gas-phase dissociative ionization e⁻ + GaMe2(GeH3) → GaMe2 + GeH3⁺ + 2 e⁻ by B2GP-PLYP-D3(BJ)//ωB97X-D3(BJ) (remark: not checked against measurements) -> thermochemical threshold E_th(0 K) 10.84 eV
gas-phase ion-pair formation e⁻ + Rh(OMe)3 → Rh(OMe)2⁻ (rearranged) + OCH3⁺ (rearranged) + e⁻ by PBE0-D3(BJ)//ωB97X-D3(BJ) (remark: not checked against measurements) -> thermochemical threshold E_th(0 K) 7.81 eV